{"formula": "Sc2Ge2S5", "sg": "P-3m1", "xc": "PET-MAD-S 1.6 (machine-learned potential)", "remark": "doubtful: it includes the strain energy of another functional's geometry", "heat of formation [eV atom⁻¹]": -1.27}
{"formula": "HfCl3 (hafnium trichloride)", "sg": "No. 162", "xc": "LDA", "heat of formation [eV atom⁻¹]": -1.98, "experiment": "HfCl3 (phase not stated): formation enthalpy -195 kcal/mol (298 K)"}
{"formula": "SnHfO3", "sg": "No. 221", "xc": "MACE-MPA-0 (machine-learned potential)", "heat of formation [eV atom⁻¹]": -2.59}
{"formula": "Zn5S2SeTe2", "sg": "I-4m2", "xc": "LDA", "heat of formation [eV atom⁻¹]": -0.55}